Calculated properties

fluorite calcium fluoride, interstitial zinc atom by r²SCAN with HSE06 band edges (remark: a lower state may be missing) -> zero-phonon line for hole capture in charge state 0 5.91 eV, E$_{rel}$ (h⁺ capture at q = 0) 1.82 eV, mean phonon energy of the q → q + 1 hole-capture transition with q = 0 51 meV, S (Huang–Rhys, lower bound) for h⁺ capture at q = 0 35.9, classical barrier for nonradiative hole capture in charge state 0 2.29 eV, free-to-bound emission linewidth at 300 K (hole capture in charge state 0) 0.82 eV
w-aluminum nitride, substitutional yttrium impurity at the aluminum site next to an aluminum monovacancy, net spin 1 μB at charge -2 and 0 μB at charge -3, in a metastable form at charge -3 by DD-r²SCAN + one-dimensional multiphonon theory with HSE06 coupling (remark: from an extrapolated curve; other routes probably dominate; depends on where the coupling is taken; such values missed their lab check badly, and real capture can be far faster) -> hole-capture cross section of the -3 charge state at 300 K, direct multiphonon process 1.7e-22 cm²